Computed values

Crystal & System & Method & Remark & ¹⁷O principal hyperfine coupling constant (smallest in magnitude) [MHz] & ¹⁷O HFC principal value A$_{ii}$ (second largest in magnitude) [MHz] & Principal component of A(¹⁷O) with the largest absolute value [MHz] & Core contribution to the ¹⁷O Fermi contact term [MHz] \\
\hline
m-ZrO$_{2}$ & pair made of a Ca-on-Zr substitution and a H interstitial defect, charge 0, spin 1/2, about C1 symmetry, nucleus: O with 1 H at 1.83 Å, 2 Zr at 2.02 to 2.09 Å and 1 Ca at 2.25 Å, 2.77 Å from the atom with the most spin & hybrid DFT (HSE06) & this charge is never the stable one & -0.53 & -0.70 & -10.4 & 2.50 \\